According to LDA on r²SCAN+rVV10 geometries, a substrate-free HfO$_{2}$ film with a thickness of 6 cation layers, cut parallel to the (001) plane of the polar Pca21 crystal (polar axis along c, uptake of 2 NH$_{3}$ per face per 26 Å² cell, face polarity as cut) (remark: not checked against measurements; the film left that phase as it relaxed, and what it became depends on the search) has a surface excess energy per unit area relative to the parent crystal and gaseous NH$_{3}$ at 0 K, averaged over both sides of -0.006 J/m^2 and a relative energy ΔE taking the bulk m-phase (P21/c) and isolated NH$_{3}$ at 0 K as zero of 47.0 meV per cation.

According to PBEsol on r²SCAN+rVV10 geometries, a free-standing (001) film of 8 cation layers cut from non-polar orthorhombic (Pbcn) ZrO2 (indexed on a 5.0 × 5.6 × 5.2 Å cell, bare) (remark: not checked against measurements; the Pbcn crystal isn't quite a minimum; the film left that phase as it relaxed, and what it became depends on the search) has a slab energy in excess of the bulk crystal divided by the total area of both surfaces of 1.259 J/m^2, an energy difference E − E$_{m}$ (m: bulk monoclinic P21/c phase) of 436.9 meV per cation and an abs(E$_{vac}$(top face) − E$_{vac}$(bottom face)) of 0.00 eV.

At the PBEsol on r²SCAN+rVV10 geometries level, a substrate-free Hf$_{0.5}$Zr$_{0.5}$O$_{2}$ film with a thickness of 5 cation layers, cut parallel to the (111) plane of the polar Pca21 crystal (P ∥ c, alternating Hf/Zr planes, 1 HF(ads)/45 Å² on each face) (remark: not checked against measurements; includes the effect of the field from its faces' net charge) shows a surface excess energy per unit area relative to the parent crystal and gaseous HF at 0 K, averaged over both sides of 0.619 J/m^2, a relative energy ΔE taking the bulk m-phase (P21/c) and isolated HF at 0 K as zero of 230.5 meV per cation and an adsorption energy per HF relative to the bare film (negative if favorable) of -2.072 eV.